First-principles data

| compound | space group | system | functional | remark | result |
|---|---|---|---|---|---|
| quartz (SiO₂) | P3₂21, no. 154 | N_{O}–Zr_{Si}, q = +2, point group C1 | RPBE at r2SCAN's lattice | - | bond length r(N–O) in the defect centre 1.341 Å |
| bare Ru(0001) vs. hydroxylated m-ZrO₂(1̄11), σ(μ-OH) = 4.5 nm⁻² | - | initial uptake of bis(ethylcyclopentadienyl)ruthenium after the inhibitor butanal (100 Pa; a layer with a one-molecule gap in each cell wherever it stays), under 10 Pa of precursor | transition-state theory on r2SCAN+rVV10 (no better than guessing on published processes) | this method missed its lab check on sticking probabilities; first steps on ideal surfaces, not a film's selectivity; this approach missed its lab check on selectivity; uptake on Ru(0001) may be too high; uptake on ZrO2 is rough | log10 of the ratio of the uptake rate on Ru(0001) to that on ZrO₂ at 150 °C 22.4; log10 of the ratio of the uptake rate on Ru(0001) to that on ZrO₂ at 250 °C 13.8; log10 of the ratio of the uptake rate on Ru(0001) to that on ZrO₂ at 350 °C 12.5 |
| bare Ru(0001) vs. a-SiO₂ (4.1 OH/nm²) | - | initial uptake of HfI4 after the inhibitor butanal (100 Pa; a full layer wherever it stays), under 10 Pa of precursor | transition-state theory on optB88-vdW//r2SCAN+rVV10 (no better than guessing on published processes) | r2SCAN+rVV10 missed its lab check on sticking probabilities; first steps on ideal surfaces, not a film's selectivity; one patch of a glass that a learned potential made; the reference surface relaxed to a lower form; the slab has a lower form; this approach missed its lab check on selectivity; uptake on Ru(0001) is rough | log10 of the ratio of the uptake rate on Ru(0001) to that on SiO₂ at 150 °C -1.0; log10 of the ratio of the uptake rate on Ru(0001) to that on SiO₂ at 250 °C -1.9; log10 of the ratio of the uptake rate on Ru(0001) to that on SiO₂ at 350 °C -2.5 |
| gaseous ZrClBr2 | - | name: dibromochlorozirconium | B2GP-PLYP-D3(BJ)//ωB97X-D3(BJ) | not checked against measurements; a ground state's spin is unsure | EA (adiabatic) 1.38 eV; anion VDE 1.65 eV |
| one Au atom on free-standing monolayer 1H-TaS2 with two S vacancies, one in each face and as close as they can be | - | at the transition state for passing through | rev-vdW-DF2 | - | absolute out-of-plane displacement from the sheet mid-plane 0.04 Å; Bader charge of Au -0.74 e; μ_Au (Hirshfeld) 0.00 μB; net magnetic moment (spin) 0 μB; r_min(Au–Ta) 2.52 Å; deformation energy of the sheet 1.34 eV |
| atomic Br adsorbed on Si-terminated TiSi(210) (axes b < c < a) | - | - | r2SCAN+rVV10//rev-vdW-DF2 | the same calculation in rev-vdW-DF2 missed its lab check | adsorption energy (negative values indicate binding) -3.28 eV; ΔEf [HBr(g)/H₂(g) reference] -1.59 eV |
| stack of SiO2 on GaN(1-100) | - | interface number 1 | DFT-r2SCAN | one small model of the interface; the same calculation in HSE06 missed its lab check | valence band edge of GaN relative to that of amorphous SiO₂ 0.61 eV; conduction-band discontinuity ΔEc, amorphous SiO₂ minus GaN 3.39 eV |
| N1 Sc1 | Fm3̄m, no. 225 | slip by 1/2[1-10] on (110) | LDA on r2SCAN geometries | not checked against measurements | γ_usf with in-plane atomic positions held fixed and relaxation along the plane normal 1749 mJ/m² |
| gas-phase reaction CrO2(NH2)2 → CrO2(NH2) + NH2 | - | - | a collision-limit estimate on CCSD(T)//PBE0-D3(BJ) | not checked against measurements; a large T1 diagnostic | upper limit of log10 k∞ (k∞ in s⁻¹) at 200 °C -11.4; upper limit of log10 k∞ (k∞ in s⁻¹) at 300 °C -6.2; upper limit of log10 k∞ (k∞ in s⁻¹) at 400 °C -2.7 |
| gas-phase dissociation RhMeF → RhMe + F | - | - | CCSD(T)//ωB97X-D3(BJ) | not checked against measurements; a ground state's spin is unsure | BDE(0 K) 3.84 eV |
| a free-standing (11-20) film of 6 cation layers cut from α (corundum, R-3c) Al2O3 | - | indexed on a 4.8 × 4.8 × 13.0 Å cell, with 2 HCl taken up on each face per 36 Å² cell | r2SCAN+rVV10 | not checked against measurements | surface stress along the 5.12 Å cell edge (tensile positive) -3.91 N/m; diagonal component of the surface stress tensor perpendicular to the 5.12 Å lattice vector (tension taken as positive) -0.30 N/m; absolute value of the shear surface stress τxy with x parallel to the 5.12 Å lattice vector 1.42 N/m |
| Si | Fd3̄m, no. 227 | Sc on Si's site at the intrinsic stacking fault on (111), net charge -1 e | HSE06 on r2SCAN geometries (VASP) | not checked against measurements | ΔE_seg (site adjacent to the fault plane, nearest position, negative = segregation favored) -0.154 eV |
| the gas-phase abstraction MoO2Cl2 + SiCl3 → MoO2Cl + SiCl4 | - | - | transition-state theory with Eckart tunneling on PW6B95-D3(BJ)//ωB97X-D3(BJ) | not checked against measurements; overstated, as the saddle lies below the reactants | log10(k∞/cm³ molecule⁻¹ s⁻¹) at 100 °C -14.4; log10(k∞/cm³ molecule⁻¹ s⁻¹) at 200 °C -14.7; log10(k∞/cm³ molecule⁻¹ s⁻¹) at 300 °C -14.8; log10(k∞/cm³ molecule⁻¹ s⁻¹) at 400 °C -14.8 |
| amorphous SiBCN with 8% H (modelled as Si28B24N54C8H10) | - | reaction B-N + NH3 → B-NH2 + H-N of one molecule with one B-N bond, at one 1.46 Å bond picked for a low transition state, with the attacked B bonded to 1 N and 2 C, and the leaving N to 1 B and 2 Si at angles of 98° and 130° to the bond | PBE0-D3(BJ) on r2SCAN+rVV10 geometries | the same calculation in r2SCAN+rVV10 missed its lab check on reaction energies; the glass is a bond-switching model; this glass's gap and easiest reactions may be those of defects; the attacked bond doesn't fully break | reaction energy ΔE referenced to the isolated molecule and the bare glass, negative if favorable -0.83 eV |
| the reaction Ta(CH3O)* + H* → Ta* + CH3OH* on Al-terminated Al3Ta(110) | - | - | rev-vdW-DF2 | this method puts whole depositions too far uphill | reaction energy with each species adsorbed separately 1.39 eV |
| reaction CHOH* → CH* + OH* on Ir(111) precovered with 7.8 CH per nm² | - | supercell area of 1.03 nm² | harmonic transition-state theory on r2SCAN+rVV10//rev-vdW-DF2 | the same calculation in rev-vdW-DF2 missed its lab check on clean surfaces' barriers | log10(kf/s⁻¹) at 200 °C 5.7; log10(kf/s⁻¹) at 300 °C 6.9; log10(kf/s⁻¹) at 400 °C 7.8; log10(k_rev/s⁻¹) at 300 °C, per site at unit coverages 5.6 |
| amorphous phase of In-Ga-Zn-O with 4:2:3 cation stoichiometry | - | O atom (bonded to 2 In, 1 Ga and 1 Zn; 3.95 Å from the defect) at interstitial H (charge -1; as a hydroxyl; nearest metals Zn at 2.3 Å, Zn at 2.3 Å, Zn at 2.5 Å, In at 2.7 Å and In at 3.1 Å) | DFT-r2SCAN | not checked against measurements; a learned potential made the glass; it may ionize in a larger cell; metals trap two of the electrons, and in HSE06 such forms are almost never as stable as charge +1; without the cell's charged background, about 0.2 eV higher per unit of positive charge; with the core hole its sign may differ | initial-state O 1s core-level binding energy shift relative to the O average in the defect-free film -0.43 eV; initial-state contribution to the O 1s binding energy shift, referenced to the same atom with no defect present -0.01 eV |
| amorphous InGaZnO4 of low density (5.24 g/cm³) | - | In atom (bonded to 5 O; 3.92 Å from the defect) at an O vacancy (charge +2; the missing O was bonded to 2 Ga and 1 Zn; nearest metals Zn at 2.3 Å, Ga at 2.5 Å, Ga at 2.7 Å, In at 3.3 Å and Ga at 3.8 Å) | DFT-r2SCAN | such values missed their lab check, which had only other elements; a learned potential made the glass; includes a lasting rearrangement of the glass | nuclear quadrupole interaction constant C_Q(¹¹⁵In) 272 MHz; EFG tensor asymmetry 0.37 |
| reaction RuCp(CO)* → Ru(Cp)* + CO* on Ru(0001) | - | - | harmonic transition-state theory on rev-vdW-DF2 | this method missed its lab check on barriers | log10(kf/s⁻¹) at 200 °C 10.3; log10(kf/s⁻¹) at 300 °C 10.8; log10(kf/s⁻¹) at 400 °C 11.2; log10(k_rev/s⁻¹) at 300 °C, per site at unit coverages 9.3 |
| Al6 Re1 | Cmcm, no. 63 | Alᵢ | PBEsol + transition-state theory with r2SCAN vibrations | the same calculation in r2SCAN missed its lab check on diffusion in compounds | log10 Dd ∥ b (defect diffusivity in cm²/s, T = 300 °C) -7.7 |
| reaction N2H4* → 2 NH2* on Mo(110) precovered with 1.1 PhEt per nm² | - | 1.75 nm² cell, PhEt: ethylbenzene | r2SCAN+rVV10//rev-vdW-DF2 | the same calculation in rev-vdW-DF2 missed its lab check on clean surfaces' barriers | activation energy (Ea) relative to the adsorbed reactant state 0.41 eV; reverse activation energy relative to the separately adsorbed products 3.31 eV |
| zinc-blende SiGe | F-43m | interstitial vanadium (V, which isn't a vacancy), an ordered alloy, in its lowest form at each charge | DFT-HSE06 | the spin is unsure; not checked against measurements | (+1/0) charge transition level above the VBM at -1.5% hydrostatic volume change 1.002 eV; (+1/0) charge transition level above the VBM at +1.5% hydrostatic volume change 1.101 eV; (+1/0) charge transition level above the VBM at -1% strain under uniaxial stress along [110], most favorable defect orientation 0.957 eV |
| Co1 Si2 | Fm3̄m, no. 225 | free-standing 1.23 nm thick (111) film, 12 atomic layers, Si termination top and bottom, bulk-truncated d12(Si–Co) = 0.77 Å, ordered Cl adatoms (8.2 nm⁻²) on the top face only, 300 K, I ∥ [12̄1] | RPBE on rescaled r2SCAN geometries | not checked against measurements | Sharvin conductance per unit width 10.9 G₀/nm; ballistic conductance normalised to cross-sectional area 0.676 ×10¹⁵ S/m²; (G_bal/A)/(G_bal/A)_bulk 0.848; relative conductivity σ/σ_bulk (constant-τ approximation, same τ for both) 0.662; ballistic conductance relative to the clean film along the same crystal direction 0.814 |
| bare TiN(100) | - | reaction Si2H6 → SiH3* + SiH3* (dissociative adsorption), 1.16 nm² cell | r2SCAN+rVV10 | - | zero-point correction to Ea from the adsorbed state -0.03 eV; ZPE(TS) − ZPE(separated reactants) 0.01 eV; ZPE(adsorbed state before reaction) − ZPE(separated reactants) 0.04 eV; ΔE_ZPE of the product state, referenced to the separated reactants 0.07 eV |